{"compound": "aminated monoclinic HfO2(001) with 3.8 × 10¹⁴ cm⁻² bridging NH2 and 3.8 × 10¹⁴ cm⁻² bridging OH", "system": "reaction Mo(CO)6 → MoC6O6* (in which its C bonds to the surface's O), 1.06 nm² surface unit cell", "method": "optB88-vdW//r²SCAN+rVV10", "remark": "r2SCAN+rVV10 missed its lab check on barriers; the slab has a lower form", "ΔE‡ (from the adsorbed state) [eV]": 0.63, "apparent activation energy relative to the separated reactants [eV]": -0.03}